compound; space group; system; method; remark; result
wurtzite-structure GaN containing 8.33 at.% magnesium and 8.33 at.% titanium relative to total cations; -; (0001) film at -2% biaxial strain, one quasi-random Ga40Mg4Ti4N48 cell; r2SCAN; the same calculation in r2SCAN+rVV10 missed its lab check; "ε∞ perpendicular to c 5.49; out-of-plane optical dielectric constant (parallel to c) 5.84"
gas-phase dissociative electron attachment e⁻ + HfCpH → HfCp + H⁻; -; -; CCSD(T)//ωB97X-D3(BJ); "not checked against measurements; a ground state's spin is unsure; a structure keeps a stray imaginary mode; spin-contaminated"; reaction threshold energy from thermochemistry at 0 K 2.22 eV
Si2ON2; Cmc21; Co substituting for Si (Co_Si); r²SCAN with HSE06 band edges; this method missed its lab check; "maximum stable charge state 1 e; q_min (lowest stable charge state) -2 e"
low-density a-InGaZnO4 (ρ = 5.53 g/cm³); -; Ga atom (bonded to 4 O at 1.81 to 1.90 Å), defect-free, quenched sample 8; LAK on r²SCAN geometries; "such values missed their lab check; a learned potential made the glass"; ⁷¹Ga quadrupole coupling constant (C_Q) 18.8 MHz
a-Al2O3 with an OH site density of 7.2 sites/nm²; -; reaction O-H* + PH2(tBu) → O-PH(tBu)* + H2 (PH2(tBu) = (tert-butyl)phosphine), 1.11 nm² cell; r²SCAN+rVV10; "one patch of a glass that a learned potential made; the slab has a lower form"; "Bader atomic charge of the O atom taking part in the reaction, at the transition state -1.46 e; Bader atomic charge of the P atom taking part in the reaction, at the transition state 1.41 e"
a free-standing (-201) film of 6 cation layers cut from β (C2/m) Ga2O3; -; indexed on a 12.2 × 3.0 × 5.8 Å cell, at -2% biaxial strain, bare; one-shot HSE06 on r²SCAN+rVV10 orbitals and geometries; "not checked against measurements; the k-mesh can miss a band edge"; "two-surface average ionization energy (IE) 8.92 eV; EA (average of both surfaces) 4.74 eV; calculated band-gap energy (counting any surface states) 4.2 eV"
crystalline InGaZnO4 (R3m) at a substitutional Nb doping level of 3.1×10²¹/cm³ (Ga-site fraction 25%); -; crystal with Ga and Zn in separate layers, periodic array of neutral dopants, at the undoped r2SCAN lattice, site symmetry m, no spin-orbit coupling; HSE06 on r²SCAN geometries; "not checked against measurements; another form is close in energy, and other methods may prefer it"; "mean energy of the second-lowest majority-spin Nb d level in the conduction band (above the valence band edge) 5.49 eV; bottom of the second-lowest majority-spin Nb d level in the conduction band (above the valence band edge) 5.03 eV; top of the second-lowest majority-spin Nb d level in the conduction band (above the valence band edge) 5.98 eV; filling of the second-lowest majority-spin Nb d level in the conduction band 0.0 %; share on Nb of the second-lowest majority-spin Nb d level in the conduction band 62 %"
amorphous phase of In-Ga-Zn-O with 10:1:1 cation stoichiometry; -; In atom (bonded to 6 O at 2.13 to 2.28 Å), defect-free, quenched sample 3; HSE06 on r²SCAN geometries; "such values missed their lab check, which had only other elements; a learned potential made the glass"; ¹¹⁵In NMR quadrupolar coupling parameter C_Q 88 MHz
(2,4-dimethylpentadienyl)(ethylcyclopentadienyl)ruthenium adsorbed on Si0.5Ge0.5(100)-(2×1), with one H on each dimer atom; -; coverage 0.82 per nm², intact; RPBE-D3//r²SCAN+rVV10; "not checked against measurements; one random arrangement of the alloy"; E_slab+ads − E_slab − E_ads,free -0.58 eV
wurtzite ZnO; P63mc; Cu on Zn's site next to N on O's site, charge +2, spin 1, about Cs symmetry, nucleus: O with 1 Cu at 1.85 Å and 3 Zn at 1.96 to 2.00 Å, 2.99 Å from the atom with the most spin, mean of 2 alike; HSE06; -; l = 1 component of the spin population in the atom's PAW sphere 0.060 electrons
amorphous phase of In-Ga-Zn-O with 5:1:3 cation stoichiometry; -; In atom (bonded to 5 O at 2.07 to 2.23 Å), defect-free, quenched sample 2; r2SCAN; "such values missed their lab check, which had only other elements; a learned potential made the glass"; "¹¹⁵In NMR quadrupolar coupling parameter C_Q 117 MHz; asymmetry parameter of the nuclear quadrupole interaction 0.73"
baddeleyite-type HfO2; -; Be substituting for Hf (Be_Hf), charge -2, atom: O with 1 Be at 1.53 Å and 2 Hf at 2.05 to 2.11 Å, 1.5 Å from the defect; r2SCAN; -; "ground-state partial charge on oxygen from Bader analysis -1.44 e; Δq_Bader(O) relative to the pristine bulk -0.15 e"
α-cristobalite SiO2(101) with 4.9 single silanols per nm²; -; etch step (*O)3Si(OH) + HF(g) + HF(g) → (*O)2SiF(OH) + *OH + HF(g) (HF breaking the Si-O back bond, with a second HF as the proton's relay), 1.63 nm² cell; HSE06-D3(BJ)//r²SCAN+rVV10; "not checked against measurements; a better way to the gas may need less"; desorption energy (E_des) of the gas-phase product 0.55 eV
the gas-phase reaction HfH2 → HfH + H; -; -; a collision-limit estimate on PBE0-D3(BJ); "not checked against measurements; spin-orbit coupling is treated only roughly"; "log10(k∞,max/s⁻¹) at 200 °C -16.6; log10(k∞,max/s⁻¹) at 300 °C -11.0; log10(k∞,max/s⁻¹) at 400 °C -7.0"
TiSi2; Fddd; randomly placed interstitial O atoms, 6.2 per 100 lattice sites; PBEsol; the interstitials may not be on their most stable site; "closest O···O contact 2.53 Å; shortest O–Ti distance 1.96 Å; shortest O–Si distance 1.69 Å; closest Ti···Ti contact 3.06 Å; shortest Ti–Si distance 2.42 Å; closest Si···Si contact 2.30 Å"
t-phase HfO2 (P42/nmc) with 6.25% Y (cation-site basis) and 1.56% compensating O vacancies (O-site basis); -; clamped to the polar phase's (001) plane at +3% biaxial strain, in its own lowest orientation, one quasi-random Hf30Y2O63 cell; r²SCAN+rVV10; the tetragonal cell is distorted, and is tetragonal only on average; "effective coordination number of Y 7.4; mean bond distance of Y to its bonded neighbours 2.339 Å; effective coordination number of Hf 6.1; mean bond distance of Hf to its bonded neighbours 2.113 Å; effective coordination number of O 3.1; mean bond distance of O to its bonded neighbours 2.124 Å"
interstitial H in non-crystalline In-Zn oxide of metal ratio In:Zn = 1:3; -; mean over sites, Fermi level at the conduction band minimum, against ½H2; HSE06; "a learned potential made the glass; not checked against measurements"; formation energy of the defect in the +1 charge state -0.83 eV
surface decomposition of AlFI2* to AlI2* + F* on the Al termination of Al3Ti(110); -; -; harmonic transition-state theory on r²SCAN+rVV10//rev-vdW-DF2; the same calculation in rev-vdW-DF2 missed its lab check on barriers; "lg(k_fwd/s⁻¹) at 200 °C 6.5; lg(k_fwd/s⁻¹) at 300 °C 7.7; lg(k_fwd/s⁻¹) at 400 °C 8.5; common logarithm of the rate constant of the back reaction in s⁻¹ per site, at 300 °C and unit coverages 10.8; log10 γ at 300 °C, γ = reaction probability per gas-surface collision 0.0"
bare GaN(10-10) surface; -; "Cl atom (in Cl3Hf; bonded to Hf, and to Ga of the surface; one of 2 alike) of the adsorbed product of the step HfCl4 → HfCl3* + Cl*, coverage 1.01 per nm²"; PBEsol ΔSCF on r²SCAN+rVV10 geometries; "not checked against measurements; the product may have lower forms"; ΔEB(Cl 2p3/2) relative to Hf-bonded Cl in HfCl4 gas -1.82 eV
the reaction CH2CHCCH* → CH2CHCC* + H* on Cu(111); -; -; r²SCAN+rVV10//rev-vdW-DF2; not checked against measurements; reaction energy relative to isolated adsorbed species, without coadsorbate interactions 0.40 eV
the gas-phase dissociative electron attachment e⁻ + BH2(PH3) → BH(PH3)⁻ + H; -; -; r²SCAN-D4//ωB97X-D3(BJ); not checked against measurements; reaction threshold energy from thermochemistry at 0 K 3.65 eV
HfCl4 adsorbed on bare 4H-SiC(11-20); -; coverage 0.93 per nm², intact; HSE06-D3//r²SCAN+rVV10; the same calculation in r2SCAN+rVV10 missed its lab check; E_slab+ads − E_slab − E_ads,free -3.49 eV
removal of CO from gaseous Ru(C4H6)(CO)2 to leave Ru(C4H6)(CO); -; ligand: butadiene; PBE0-D3(BJ)//ωB97X-D3(BJ); not checked against measurements; BDE at 0 K 1.99 eV
amorphous indium zinc oxide with an atomic In:Zn ratio of 5:1; -; "In atom (bonded to 5 O; 3.73 Å from the defect) at interstitial H (charge +1; as a hydroxyl; nearest metals In at 2.5 Å, In at 2.7 Å, In at 2.8 Å, In at 2.8 Å and In at 2.9 Å)"; LAK on r²SCAN geometries; "such values missed their lab check, which had only other elements; a learned potential made the glass"; ¹¹⁵In NMR quadrupolar coupling parameter C_Q 293 MHz
antipolar o-HfO2 (Pbca) with 3.12% Ca cation substitution compensated by 1.56% vacancies on the O sublattice; -; clamped to the polar phase's (001) plane at +1% biaxial strain, in its own lowest orientation, one quasi-random Hf31CaO63 cell; HSE06 on r²SCAN+rVV10 geometries; not checked against measurements; "HOMO offset relative to the polar Pca2_1 film, with levels aligned at the anions -0.10 eV; CBM relative to the polar Pca21 film's CBM, anion-aligned 0.26 eV"
VN; P-6m2; W migration by the vacancy mechanism, on V's site, paired with a vacancy of V; HSE06 on r²SCAN geometries; "not checked against measurements; a hybrid on so coarse a k-mesh is unreliable in a metal; activation energies built on it missed their lab check"; "energy barrier for migration parallel to [001] 3.93 eV; energy of the highest solute–vacancy exchange transition state above the lowest-energy solute–vacancy pair 3.93 eV"
dissociative attachment of a free electron to SnClI2 (gas phase, products SnClI⁻ and I); -; -; CCSD(T)//ωB97X-D3(BJ); not checked against measurements; reaction threshold energy from thermochemistry at 0 K -0.93 eV
an isolated pair of neutral Cr and Pb atoms; -; lowest electronic state found, spin-unrestricted; scalar-relativistic r²SCAN; spin-contaminated, so the true ground state's may differ; "2M_S at R = 0.5 Å 0.00; 2M_S at R = 1 Å 0.00; 2M_S at R = 1.1 Å 0.00; 2M_S at R = 1.2 Å 2; 2M_S at R = 1.3 Å 4; 2M_S at R = 1.4 Å 4"
polar o-Hf0.5Zr0.5O2 co-doped on the cation sublattice with Gd (12.5%) and Nb (12.5%); -; stress-free, one quasi-random Hf12Zr12Gd4Nb4O64 cell; r²SCAN+rVV10; -; "effective coordination number of Nb 6.2; mean bond distance of Nb to its bonded neighbours 2.033 Å; effective coordination number of O 3.3; mean bond distance of O to its bonded neighbours 2.132 Å"
polar orthorhombic (Pca21) Hf0.5Zr0.5O2 with Sc on 6.25% of the cation sites and compensating vacancies on 1.56% of the O sites; -; (111) film at +3% biaxial strain, one quasi-random Hf15Zr15Sc2O63 cell; PBEsol; not checked against measurements; "a lattice parameter 5.296 Å; b lattice parameter 5.094 Å; unit-cell edge c 5.115 Å"
Hf2Al3; Fdd2; r2SCAN structure, axes c < a < b; r²SCAN + SOC; -; "G/A (ballistic) across (001) 0.492 ×10¹⁵ S/m²; G/A (ballistic) across (100) 0.376 ×10¹⁵ S/m²; G/A (ballistic) across (010) 0.327 ×10¹⁵ S/m²; G/A (ballistic) across (110) 0.354 ×10¹⁵ S/m²; G/A (ballistic) across (101) 0.459 ×10¹⁵ S/m²; G/A (ballistic) across (011) 0.471 ×10¹⁵ S/m²"
gaseous GeF4(OH2); -; name: aquatetrafluorogermanium; PBE0-D3(BJ)//ωB97X-D3(BJ); not checked against measurements; "IE_v 13.44 eV; vertical EA 0.26 eV; adiabatic electron affinity for forming the anion as weakly bound fragments 1.70 eV; vertical detachment energy (VDE) of the anion as a loosely bound fragment complex 4.25 eV"